First-principles data

Compound & Case & Functional & Closest P-Ir approach [Å] & Bader charge on the phosphorus solute [e] & Dilation normal to the GB plane relative to the clean GB [Å] \\
\hline
P at the Σ11 (113)[1-10] symmetric tilt grain boundary in fcc Ir & substituting for Ir, 1.17 solute atoms per nm² & r²SCAN & 2.37 & 0.17 & -0.02 \\